Calculated properties

* a single Sn adatom at an A step (with a square microfacet) of Pd(111): transition-state theory on r²SCAN+rVV10 with PBEsol's prefactor (remark: this method missed its lab check on barriers; the slab's magnetism may be an artefact; the prefactor is assumed, and may be tenfold off) exchange rate per path for step descent at 25 °C 4.9e+07 s⁻¹, exchange rate per path for step descent at 100 °C 4e+08 s⁻¹, exchange rate per path for step descent at 250 °C 4.5e+09 s⁻¹, exchange rate per path for step descent at 400 °C 1.7e+10 s⁻¹